Calculations on TlScO3 (space group Ibca) with DFT (r2SCAN) yield an atomic volume of 13.4 A^3/atom. Calculations on HfO2 (space group No. 137) with DFT (r2SCAN) yield a magnetization M of 0.00 μ_B/atom.